formula  case  functional  remark  result
cleavage of the Zr–O bond by H₃PO₄ in water for the Zr(OH)₃-OZr(OH)₃ cluster model of ZrO₂  no extra explicit waters, [etchant] = 1 mol/L, route where the incoming group first coordinates the metal  r2SCAN-D4/SMD//B3LYP-D4  this method missed its lab check; the metal has fewer neighbors than in many solids, so may react far more easily than its film; the metal may hold too few waters; ωB97M-V's barriers on metals are below measured ones; forms with a further bridge, which can be much lower, were left out  maximum Gibbs energy rise from the reactants or any on- or off-path minimum to a later transition state at 25 °C 54.8 kJ/mol; log10 of the Eyring rate constant per bond (s⁻¹) at 25 °C and 1 M etchant 3.2
Al(CH₃CH(CH₂)CH₃)2* + CuI* → Al(CH₃CH(CH₂)CH₃)2I* + Cu* on the Al/Cu-terminated (101) surface of θ-CuAl₂  -  RPBE//rev-vdW-DF2  this method puts whole depositions too far uphill  energy of reaction with all species adsorbed separately 0.10 eV
clean AlAs(001) c(4×4)β  reaction Sb2(g) → Sb2* (adsorption of a growth species), lateral cell size 1.28 nm²  r2SCAN+rVV10  not checked against measurements; a bond of the slab itself opens; includes a rearrangement of the surface  E_ads (negative = bound) -2.01 eV
amorphous GaZnO_x (Ga/Zn = 1/1)  O atom (bonded to 2 Ga and 1 Zn; 3.41 Å from the defect) at interstitial H (charge +1; as a hydroxyl; nearest metals Ga at 2.4 Å, Zn at 2.6 Å, Zn at 2.9 Å, Ga at 3.2 Å and Zn at 3.2 Å)  DFT (r2SCAN)  not checked against measurements; a learned potential made the glass; includes a lasting rearrangement of the glass; without the cell's charged background, about 0.2 eV higher per unit of positive charge; with the core hole its sign may differ  initial-state chemical shift of the O 1s binding energy from its mean in the defect-free film 0.29 eV; O 1s binding energy shift in the initial-state approximation, relative to the same atom without the defect 0.38 eV